Computed values

[DFT (r2SCAN)] orthorhombic Al2B3N4P (#44): transverse speed of sound in a polycrystal = 7.529 km/s, elastic Debye temperature = 1199 K
[MACE-MPA-0 (machine-learned potential)] rhombohedral Li2TaBiO6 (#146), +1% biaxial strain in the (0001) plane: energy relative to the unstrained cell = 1.332 meV/atom, mean in-plane stress, positive in tension = 1.813 GPa
[PET-OMat-S (machine-learned potential)] tetragonal Cu8Al (#139): elastic constant C44 = 76.88 GPa, Poisson's ratio (Hill average) = 0.339, longitudinal speed of sound in a polycrystal = 4.980 km/s, transverse speed of sound in a polycrystal = 2.458 km/s, elastic Debye temperature = 358.2 K
[mTASK] tetragonal LiLuOS (#129) (remark: doubtful): hole mass (harmonic mean over directions) = 0.756 m_e
[DFT-PBEsol] rhombohedral CsBiS2 (#160) (remark: without LO-TO splitting): highest zone-center phonon = 248 cm⁻¹
[PET-OMat-S (machine-learned potential)] orthorhombic MnFe2 (#63), -1.2% biaxial strain in the (100) plane: energy relative to the unstrained cell = 4.547 meV/atom, mean in-plane stress, positive in tension = -6.218 GPa
[DFT (LDA)] orthorhombic Pd4Si (#65): density of states within about 0.2 eV of the Fermi level = 0.438 states/eV per atom
[hybrid DFT (HSE06)] tetragonal RbLiGa2S4 (#82): lowest optical phonon at the zone centre (negative if imaginary) = 62.25 cm⁻¹